DFT results

formula & symmetry & case & method & remark & segregation energy per Cd atom from the bulk to the relaxed fracture surface (negative for an embrittler) [eV] & relative change in relaxed W$_{sep}$ vs. the pure crystal [%] \\
\hline
Co & P63/mmc & cleavage through a sheet of Cd on Co sites in the (0001) plane, 4.78 Cd per nm² or 1 per 4 primitive cells of the plane, neutral cell, cut between atomic planes 1.98 Å apart & PBEsol & this method missed its lab check & -2.10 & -31.8 \\